Computed values

At the DFT (r2SCAN) level, the asymmetric 35.4° grain boundary (1 -4 1)/(-11 -4 5) (Σ27) in CsCl-type ScAl (remark: a lower structure may exist; may depend on the cell's size) shows a largest-hole radius (distance to nearest atomic nucleus) of 2.30 Å. According to rev-vdW-DF2, an ordered monolayer of the alcohol C18H38O (R-OH → RO* + H*, R = octadecyl, H* on a surface anion) on bare anatase TiO2(101) (5.17 molecules per nm², 2 per cell) (remark: this kind of calculation missed its lab check; protons moved, so the layer isn't quite the equation's product) has a coating thickness t (highest atom of the surface before coating to highest atom of the monolayer, H ignored) of 21.4 Å.